First-principles data

1. tetragonal Hf₈AlGe₃ (P422, No. 89): TPSS (remark: doubtful: it includes the strain energy of another functional's geometry) E_mix (ref. Hf₂Ge and Hf₂Al, both I4/mcm) -11.50 meV/atom